Q: What does r²SCAN give for TlTaWO6 (Imma) (remark: without LO-TO splitting)?
A: The highest Γ-point phonon frequency is 967 cm^-1.

Q: What does r²SCAN give for La2GeF2 (P-3m1) (remark: without LO-TO splitting)?
A: The highest Γ-point phonon frequency is 264 cm^-1.

Q: What does r²SCAN+rVV10 give for Ba2Cu2HfSe5 (C2/m) (remark: without LO-TO splitting)?
A: The highest Γ-point phonon frequency is 216 cm^-1.

Task: estimate the r²SCAN+rVV10 result for Na5PS4Br2 (Amm2) (remark: without LO-TO splitting).
Answer: highest Γ-point phonon frequency 542 cm^-1

Task: estimate the r²SCAN+rVV10 result for sophiite (Zn2(SeO3)Cl2) (remark: without LO-TO splitting).
Answer: highest Γ-point phonon frequency 836 cm^-1

Q: What does r²SCAN+rVV10 give for Ba2BiBrCl6 (Immm) (remark: without LO-TO splitting)?
A: The highest Γ-point phonon frequency is 248 cm^-1.

Q: What does HSE06 give for Cs2CF6 (Fm-3m) (remark: without LO-TO splitting)?
A: The highest Γ-point phonon frequency is 719 cm^-1.

Q: What does r²SCAN give for RbLi2LaF6 (P4/mmm) (remark: without LO-TO splitting)?
A: The highest Γ-point phonon frequency is 510 cm^-1.